r2SCAN meta-GGA gives As in dilute solid solution in fluorite-type cobalt disilicide [No. 225] an enthalpy of dissolution per As atom of 0.49 eV, a heat of solution of arsenic at its solubility limit of 0.63 eV, a ΔV_rel(As) of 2.8 Å^3 and an enthalpy of solution at saturation relative to that from the pure element of 0.14 eV. r2SCAN meta-GGA gives As in dilute solid solution in monoclinic Co3NiSi4 [No. 6] an enthalpy of dissolution per As atom of 0.47 eV, a heat of solution of arsenic at its solubility limit of 0.64 eV, a ΔV_rel(As) of 3.5 Å^3 and an enthalpy of solution at saturation relative to that from the pure element of 0.17 eV. r2SCAN meta-GGA predicts that As in dilute solid solution in monoclinic tungsten silicide [No. 12] has an enthalpy of dissolution per As atom of 1.20 eV, a heat of solution of arsenic at its solubility limit of 1.23 eV, a ΔV_rel(As) of 3.2 Å^3 and an enthalpy of solution at saturation relative to that from the pure element of 0.03 eV. r2SCAN meta-GGA gives As in dilute solid solution in monoclinic CoNiSi2 [No. 4] an enthalpy of dissolution per As atom of 1.46 eV, a heat of solution of arsenic at its solubility limit of 1.63 eV, a ΔV_rel(As) of 4.0 Å^3 and an enthalpy of solution at saturation relative to that from the pure element of 0.17 eV. r2SCAN meta-GGA predicts that As in dilute solid solution in cubic TcSi [No. 221] has an enthalpy of dissolution per As atom of 0.15 eV, a heat of solution of arsenic at its solubility limit of 0.52 eV, a ΔV_rel(As) of 2.8 Å^3 and an enthalpy of solution at saturation relative to that from the pure element of 0.37 eV. r2SCAN meta-GGA predicts that As in dilute solid solution in orthorhombic W2FeGe6 [No. 71] has an enthalpy of dissolution per As atom of 0.28 eV, a heat of solution of arsenic at its solubility limit of 0.44 eV, a ΔV_rel(As) of 2.5 Å^3 and an enthalpy of solution at saturation relative to that from the pure element of 0.16 eV.